Computed values

When unstrained HgTe (zincblende, F-43m) is measured, the band gap is 0.0 eV (298 K, zero-gap, direct). DFT (PBEsol) gives HgTe in P3_221 (-1% biaxial strain in the (0001) plane) a calculated smallest valence-to-conduction band gap at the same k-point of 0.533 eV.